Calculations on the initial complex of GeH₂Cl₂ with AlH₃ on the gas-phase ligand-exchange pathway to GeH₃Cl + AlH₂Cl (singlet spin state) with r2SCAN-D4//ωB97X-D3(BJ) (remark: not checked against measurements) yield an enthalpy relative to the separated reactants at 298 K of -46.1 kJ/mol.